First-principles data

bixbyite indium oxide (Ia-3, No. 206), manganese substitutional on indium, charge +1, spin 3/2, on the In site with 6 O at a mean 2.18 Å, about S6 symmetry, nucleus: In with 6 O at 2.11 to 2.22 Å, 3.82 Å from the atom with the most spin, mean of 6 alike
functional: DD-PBE0 on HSE06 geometries
¹¹⁵In nuclear quadrupole coupling constant: -137 MHz
spin-up minus spin-down electron count in the atom's Voronoi cell: 0.001 electrons